CF3COOH adsorbed on bare Si(100), with buckled dimers (p(2×2)), coverage 0.85 per nm², intact by RPBE-D3//r2SCAN+rVV10 (remark: the same calculation in r2SCAN+rVV10 missed its lab check; at best metastable, as a reacted form is lower in r2SCAN+rVV10) => adsorption energy (negative if bound) -1.35 eV
SiCl4 adsorbate on the clean (110) face of rutile-structured TiO2, non-dissociative adsorption, θ = 0.87 nm⁻² by rev-vdW-DF2//r2SCAN+rVV10 (remark: not checked against measurements; depends on the slab's thickness; at best metastable, as a reacted form is lower in r2SCAN+rVV10) => adsorption energy (negative if bound) -0.58 eV
dicobalt hexacarbonyl tert-butylacetylene adsorbed on amorphous SiO2 with 4.1 OH per nm², coverage 0.69 per nm², intact by RPBE-D3//r2SCAN+rVV10 (remark: the same calculation in r2SCAN+rVV10 missed its lab check; one small patch, and a learned potential made the glass; the surface is metastable, as it has a lower form) => adsorption energy (negative if bound) -0.82 eV
acetic acid adsorbed on Si0.5Ge0.5(100)-(2×1), with one Cl on each dimer atom, non-dissociative adsorption, θ = 0.82 nm⁻² by ωB97M-V//r2SCAN+rVV10 (remark: not checked against measurements; one random arrangement of the alloy) => adsorption energy (negative if bound) -0.54 eV